Calculated properties

According to rev-vdW-DF2, Ag₂LaSi₂ [I4/mmm, no. 139] has a density of states within about 0.4 eV of the Fermi level of 0.261 states/eV per atom.
At the PBEsol level, NbZr₄HfN₆ [P3m1, no. 156] shows a density of states within about 0.4 eV of the Fermi level of 0.336 states/eV per atom.